DFT results

Ba1 Ni1 O5 Yb2, (100)-oriented slab, thickness ≈ 7 Å, Co substituted for the outermost Ni / DFT (r2SCAN) (remark: 4f moments left out) / largest single-site spin moment (m_max): 2.611 Bohr magnetons
Mn3ReO6 in P21/c, (010) surface, 10.5 Å film / DFT (r2SCAN) (remark: not the ground state; doubtful: the result may have an error that comes from the set-up or the analysis) / largest single-site spin moment (m_max): 4.173 Bohr magnetons
FeVO4-IV, (0 0 1) surface, 4.8 Å thick film / TASK (remark: not the ground state) / largest single-site spin moment (m_max): 4.101 Bohr magnetons
brownmillerite Ca2Al2O5, Y_Ca, 1/8 substitution / r2SCAN+D3(BJ) (remark: doubtful: the result may have an error that comes from the set-up or the analysis) / largest single-site spin moment (m_max): 0.064 Bohr magnetons
Ca1 F6 Mn1 in C2/m, monoclinic, (1 0 0) surface, 3.9 Å thick film / r2SCAN+rVV10 (remark: doubtful: the result may have an error that comes from the set-up or the analysis) / largest single-site spin moment (m_max): 2.519 Bohr magnetons
VSe2 in R3m, sheet, 3 layers / HISS / largest single-site spin moment (m_max): 1.266 Bohr magnetons
Mo1 Se2 Te2 W1 in P3m1, trigonal, Bi_Te (site 2 of 4), 1/12 substitution / r2SCAN0 / largest single-site spin moment (m_max): 0.192 Bohr magnetons
Se8 V1 W3 in Pmm2, orthorhombic, neutral v_W (site 3 of 3), cell size N_atoms = 24 / N12-SX / largest single-site spin moment (m_max): 0.791 Bohr magnetons
Cu2 Mg1 O8 P2 in P1, triclinic / GAM / largest single-site spin moment (m_max): 0.547 Bohr magnetons
BaMnFeAs2 in I-4m2 / DFT (r2SCAN) / largest single-site spin moment (m_max): 3.886 Bohr magnetons
Cr1 F5 Mn1 in C2/c, monoclinic / DFT (PBEsol) / largest single-site spin moment (m_max): 4.199 Bohr magnetons
O8 Sr1 V3 in C2/m, monoclinic, (1 1 0) surface, 4.7 Å thick film / HISS / largest single-site spin moment (m_max): 0.857 Bohr magnetons
Am1 Cl1 O1 in P4/nmm, tetragonal / HSE12 / largest single-site spin moment (m_max): 5.393 Bohr magnetons
wurtzite MnSe, (10-10) surface, 10.8 Å thick film / DFT (PBEsol) (remark: not the ground state) / largest single-site spin moment (m_max): 4.222 Bohr magnetons
Cr4CoGaS8 in F-43m / DFT (PBEsol) (remark: doubtful: the moment doesn't fit the electron count, so bands are partly filled on this k-mesh) / largest single-site spin moment (m_max): 2.639 Bohr magnetons
Hf1 Nb1 O8 Ti2 in Cmmm, orthorhombic, (0 1 0) surface, 10.0 Å thick film / hybrid DFT (HSE06) / largest single-site spin moment (m_max): 0.678 Bohr magnetons
Se1 V1 in P63/mmc, hexagonal / hybrid DFT (HSE06) (remark: not the ground state) / largest single-site spin moment (m_max): 2.671 Bohr magnetons
MgZn3W4O16 in P2, neutral Mg interstitial, 24-atom cell / DFT (r2SCAN) (remark: doubtful) / largest single-site spin moment (m_max): 0.366 Bohr magnetons
O3 V1 Zn1 in Pnma, orthorhombic, (1 0 0) surface, 5.1 Å thick film / hybrid DFT (HSE06) / largest single-site spin moment (m_max): 0.796 Bohr magnetons
Ba1 O6 Ru1 V1 in P312, trigonal, (11-20) surface, 7.7 Å thick film / HSE12 (remark: not the ground state) / largest single-site spin moment (m_max): 1.294 Bohr magnetons
Ba2 La2 Ni1 O12 Te2 in R-3, rhombohedral / r2SCAN+rVV10 / largest single-site spin moment (m_max): 1.691 Bohr magnetons
Al1 Cr4 Te8 in F-43m, cubic, (0 0 1) surface, 16.6 Å thick film / HISS / largest single-site spin moment (m_max): 3.527 Bohr magnetons
Ba1 Ca2 Mg9 in R-3m, rhombohedral, Ti_Ca, dopant: Ti, 25% / DFT (PBEsol) (remark: doubtful) / largest single-site spin moment (m_max): 1.896 Bohr magnetons
Mn1 Pt2 Se6 in C2/m, monoclinic / HSEsol / largest single-site spin moment (m_max): 3.737 Bohr magnetons